First-principles data

HSE06 hybrid DFT gives NaLa2TaO6 (P21/c) (+2.4% biaxial strain in the (100) plane) a theoretical minimum direct band gap of 5.701 eV.
r2SCAN meta-GGA gives CoCu4In3 (P3m1) a formation energy of 0.3 eV/atom.
HSE12 predicts that ReFe (Pmma) has a N(E) within ~0.2 eV of EF of 0.555 states/eV per atom and an average band velocity magnitude at EF of 5.873 10⁵ m/s.
HSE06 hybrid DFT gives Mg6GeO8 (Fm-3m) an average volume per atom of 10 Å³ per atom.
AM05 predicts that Zr3W3Ir2 (Pmm2) has a N(E) within ~0.2 eV of EF of 0.702 states/eV per atom.
GGA-PBEsol predicts that Ti5ZnGa2 (I4/mmm) has a N(E) within ~0.2 eV of EF of 0.932 states/eV per atom.
r2SCAN meta-GGA gives In4BAs3Sb2 (Cm) an a-axis length of 14.13 Å, a lattice parameter b of 4.231 Å, a lattice constant c of 10.43 Å, a ρ of 5.690 g/cm3, a mean NN distance of 2.472 Å and a conventional-cell β of 118.6 deg.
GGA-PBEsol predicts that Pb2HgSnTeSe3 (Pm) has a theoretical energy gap of 0.0 eV.
HSE06 hybrid DFT gives Sr2CdSeO6 (Fm-3m) (on the lattice of Ba2CdSeO6) a bulk modulus B of 99 GPa.
SevenNet-l3i5 (machine-learned potential) gives SrOsFeO6 (P-31m) (remark: not the ground state) an average volume per atom of 14 Å³ per atom.
DFT-LDA gives NaTaO2 (P6_3/mmc) (remark: without LO-TO splitting) a highest optical phonon frequency at Γ of 676 cm^-1.
r2SCAN+D3(BJ) gives C4H6N6S3 (C2/c) (remark: doubtful) an electron band mass of 4.77 m_e.
GGA-PBEsol predicts that Cu3In2 (C2/m) has a N(E) within ~0.2 eV of EF of 0.248 states/eV per atom and an energy difference ΔE with respect to the P-3m1 phase of 43.14 meV per atom.
r2SCAN meta-GGA predicts that In5Te6 (C2/m) has a theoretical energy gap of 0.0 eV.
HSE06 hybrid DFT gives Cd2Hg2S3Se (Pm) (-1.5% biaxial strain in the (010) plane) a longest Cd–X distance (X = first-shell neighbor) of 2.637 Å and an out-of-plane strain normal to (010) of 1.480 %.
r2SCAN meta-GGA predicts that Ti2MoGe2 (P4/mbm) has an average volume per atom of 16 Å³ per atom.